Computed values

According to r2SCAN meta-GGA, orthorhombic LaRhGa (Pnma) has a field gradient Vzz (Ga) of -5.28 ×10²¹ V/m², a field gradient's asymmetry (Ga) of 0.70, a quadrupole coupling size (Ga) of 21.8 MHz and a highest NQR line (Ga) of 11.8 MHz.

According to r2SCAN+rVV10, NaCaBiCl6 (P-31c) has a field gradient Vzz (Cl) of 8.70 ×10²¹ V/m², a field gradient's asymmetry (Cl) of 0.69, a quadrupole coupling size (Cl) of 17.2 MHz and a highest NQR line (Cl) of 9.25 MHz.

At the r2SCAN meta-GGA level, monoclinic SrInGa (C2/m) shows a field gradient Vzz (Sr) of 2.21 ×10²¹ V/m², a field gradient's asymmetry (Sr) of 0.09, a quadrupole coupling size (Sr) of 16.3 MHz, a highest NQR line (Sr) of 2.72 MHz, a field gradient Vzz (In) of -3.36 ×10²¹ V/m² and a field gradient's asymmetry (In) of 0.52.

According to r2SCAN+rVV10, orthorhombic Ra(NH3)2(BH4)2 (Pnc2) has a field gradient Vzz (N) of -7.22 ×10²¹ V/m², a field gradient's asymmetry (N) of 0.07, a quadrupole coupling size (N) of 3.57 MHz and a highest NQR line (N) of 2.73 MHz.

According to r2SCAN meta-GGA, Co3S8 (R-3) has a field gradient Vzz (Co) of 2.67 ×10²¹ V/m², a field gradient's asymmetry (Co) of 0.84, a quadrupole coupling size (Co) of 27.1 MHz and a highest NQR line (Co) of 5.37 MHz.

According to r2SCAN+rVV10, monoclinic Ag2CdP2S6 (C2/c) has a field gradient Vzz (Ag) of 13.5 ×10²¹ V/m², a field gradient's asymmetry (Ag) of 0.02, a field gradient Vzz (Cd) of 4.13 ×10²¹ V/m², a field gradient's asymmetry (Cd) of 0.65, a field gradient Vzz (P) of -0.68 ×10²¹ V/m² and a field gradient's asymmetry (P) of 0.20.

According to r2SCAN meta-GGA, tetragonal Sr2Mg4Ga3Al (P-4m2) has a field gradient Vzz (Sr) of 2.17 ×10²¹ V/m², a field gradient's asymmetry (Sr) of 0.22, a quadrupole coupling size (Sr) of 16.0 MHz, a highest NQR line (Sr) of 2.66 MHz, a field gradient Vzz (Al) of -2.37 ×10²¹ V/m² and a field gradient's asymmetry (Al) of 0.00.

According to r2SCAN+rVV10, monoclinic Tl3Ca2NpSe6 (C2/m) has a field gradient Vzz (Ca) of 0.59 ×10²¹ V/m², a field gradient's asymmetry (Ca) of 0.46, a quadrupole coupling size (Ca) of 0.586 MHz and a highest NQR line (Ca) of 0.123 MHz.

According to r2SCAN meta-GGA, tetragonal Hf5CoZn4 (P4/mmm) has a field gradient Vzz (Co) of -2.01 ×10²¹ V/m², a field gradient's asymmetry (Co) of 0.00, a quadrupole coupling size (Co) of 20.4 MHz and a highest NQR line (Co) of 4.38 MHz.

According to r2SCAN+rVV10, monoclinic Ag3InCl8 (C2/m) has a field gradient Vzz (In) of 5.49 ×10²¹ V/m², a field gradient's asymmetry (In) of 0.38, a quadrupole coupling size (In) of 103 MHz and a highest NQR line (In) of 16.9 MHz.

According to r2SCAN+rVV10, trigonal Sc2H2BrCl3 (P3m1) has a field gradient Vzz (Br) of 8.13 ×10²¹ V/m², a field gradient's asymmetry (Br) of 0.00, a quadrupole coupling size (Br) of 60.7 MHz and a highest NQR line (Br) of 30.4 MHz.

According to r2SCAN meta-GGA, tetragonal Li2Sr2Nb4O13 (I4/mmm) has a field gradient Vzz (Li) of 0.22 ×10²¹ V/m², a field gradient's asymmetry (Li) of 0.00, a quadrupole coupling size (Li) of 0.214 MHz, a highest NQR line (Li) of 0.107 MHz, a field gradient Vzz (Sr) of 0.142 ×10²¹ V/m² and a field gradient's asymmetry (Sr) of 0.00.